| Formula | Symmetry | Case | Method | Remark | Result |
|---|---|---|---|---|---|
| second intermediate in the aqueous cleavage of the Si-Si bond of Si(SiH3)F2-SiH3 (a cluster model of silicon) by OH⁻ | - | 3 further explicit waters, etchant at 1 mol/L, associative path; at this point: with the bond broken and a new group on the center | B3LYP-D4/C-PCM | - | Si-Si distance (bond to the leaving group) 4.760 Å; Si-O distance (new bond) 1.606 Å; angle between the new bond and the bond to the leaving group 81 degrees |
| ZnInGaO4 | R3m | Cr on Ga's site, ordered model, charge +1, 2 unpaired electrons, no free-carrier scattering, 1e20 defects/cm³, averaged over directions | PBEsol (partly with r2SCAN force constants) + T-matrix and Boltzmann transport | the same calculation in r2SCAN missed its lab check on dopants that give free carriers; the defect's scattering is probably a little low; leaves out scattering by the defect's spin or reorientation; the real, disordered material conducts heat much less well | lattice thermal conductivity at 300 K (with only the defect's force-constant change) 22.3 W/(m K) |
| (0001)-oriented β-Si$_{3}$N$_{4}$ covered by NH$_{2}$ and NH species at respective areal densities of 6.0 and 6.0 per nm² | - | etch step (*N)2SiF2 + MeOH(g) → (*N)SiF2(OCH3) + *NH (MeOH breaking the Si-N back bond; once the site has reacted with 1 HF; the site also has a dative bond to *NH2), simulation cell of 1.50 nm² | transition-state theory on HSE06-D3(BJ)//r2SCAN+rVV10 with a ωB97M-V cluster correction | r2SCAN+rVV10 missed its lab check on barriers | log10 of the rate of crossing the barrier in s⁻¹ (from the gas at 1 Torr, per free site, 25 °C) -23.7; log10 of the rate of crossing the barrier in s⁻¹ (from the gas at 1 Torr, per free site, 250 °C) -13.4; log10 of the rate of crossing the barrier in s⁻¹ (from the gas at 1 Torr, per free site, 600 °C) -7.8; log10 of the rate constant of crossing the barrier in s⁻¹ (from the adsorbed state, 25 °C) -21.7; log10 of the rate constant of crossing the barrier in s⁻¹ (from the adsorbed state, 250 °C) -7.9; log10 of the rate constant of crossing the barrier in s⁻¹ (from the adsorbed state, 600 °C) -0.6 |
| elementary step HCOOH* + * → COOH* + H* on Ru(0001) | - | - | rev-vdW-DF2 | this method missed its lab check | activation barrier from the adsorbed reactant 0.22 eV; energy of the transition state relative to the gas-phase reactant -0.62 eV |
| gaseous tert-butylamine (tBuNH2) | - | C atom (bonded to 3 H and C; one of 3 alike), isolated molecule | r2SCAN on r2SCAN+rVV10 geometries | - | Bader charge of C (ground state) 0.06 e; Bader charge of C (with the core hole, counting its charge) -1.08 e; range of the initial-state C 1s shifts over the like atoms (highest less lowest) 0.07 eV |
| amorphous In-Ga-Zn oxide (In:Ga:Zn = 4:1:1) | - | In atom (bonded to 6 O; 2.60 Å from the defect) at interstitial H (charge +1; as a hydroxyl; nearest metals In at 2.6 Å, Zn at 2.6 Å, In at 2.7 Å, In at 2.8 Å and Ga at 3.2 Å) | DFT (r2SCAN) | not checked against measurements; a learned potential made the glass; without the cell's charged background, about 0.2 eV higher per unit of positive charge; with the core hole its sign may differ | initial-state In 1s binding-energy shift (relative to its element's mean in the defect-free film) 0.19 eV; initial-state In 1s binding-energy shift (relative to the same atom without the defect) 0.31 eV |
| AlB2-type ScB$_{2}$ | P6/mmm, hexagonal | - | r2SCAN + Boltzmann transport with electron-phonon scattering | this method missed its lab check on Hall coefficients for a constant mean free path | ordinary weak-field Hall coefficient at 295 K (negative if electron-like) (field along a) 1.11 ×10⁻¹⁰ m³/C; ordinary weak-field Hall coefficient at 295 K (negative if electron-like) (field along c) -0.563 ×10⁻¹⁰ m³/C; ordinary weak-field Hall coefficient at 295 K (negative if electron-like) (averaged over directions) 0.551 ×10⁻¹⁰ m³/C; phonon-limited Hall mobility at 295 K (from the means over directions) 6.5 cm²/(V s) |
| Pt_2 cluster on the clean m-HfO$_{2}$($\bar{1}$11) surface | - | most stable structure located, not reacted with the substrate | rev-vdW-DF2 | the same calculation in r2SCAN+rVV10 missed its lab check; a lower structure may have been missed; the program warned about an electronic state | binding energy per atom against free atoms (positive if bound) 3.61 eV |